Q: What does optB88-vdW give for a neutral niobium monovacancy in Pd9Nb2Y (P4/mmm, tetragonal) (24-atom supercell, referenced to the pure elements) (remark: doubtful: it includes the strain energy of another functional's geometry)?
A: The formation energy is 0.9 eV.

Q: What does LDA give for a neutral silver antisite on the magnesium site (site 2 of 2) in In12AgMg3 (P4/mmm, tetragonal) (32-atom supercell, referenced to the pure elements) (remark: doubtful: it includes the strain energy of another functional's geometry)?
A: The formation energy is 0.8 eV.

Task: estimate the rSCAN result for the neutral tellurium self-interstitial in SnPb2SeTe2 (P3m1, trigonal) (24-atom supercell, referenced to the pure elements) (remark: doubtful: it includes the strain energy of another functional's geometry).
Answer: formation energy 2.6 eV

Task: estimate the HSE06 result for a neutral gold monovacancy (14-fold site) in Au10Pd2Ca (P-1, triclinic) (26-atom supercell, referenced to the pure elements) (remark: doubtful: it includes the strain energy of another functional's geometry).
Answer: formation energy 0.6 eV

Q: What does HSE06 give for a neutral I vacancy in a sheet of CoTeI (36-atom cell, from the pure elements) (remark: doubtful: it includes the strain energy of another functional's geometry)?
A: The formation energy is 1.9 eV.

Task: estimate the PBEsol result for a neutral Nb-on-Zr antisite (site 2 of 2) in Zr2Ti3NbN6 (P3m1) (48-atom cell, from the pure elements).
Answer: formation energy 1.2 eV

Q: What does PBEsol give for a neutral platinum antisite on the magnesium site in Pt2IrY3Mg3 (P31m, trigonal) (27-atom supercell, referenced to the pure elements)?
A: The formation energy is -0.5 eV.

Q: What does LDA give for a neutral gold antisite on the tellurium site in AuCsTeSe2 (C2/c, monoclinic) (30-atom supercell, referenced to the pure elements) (remark: doubtful: it includes the strain energy of another functional's geometry)?
A: The formation energy is 0.7 eV.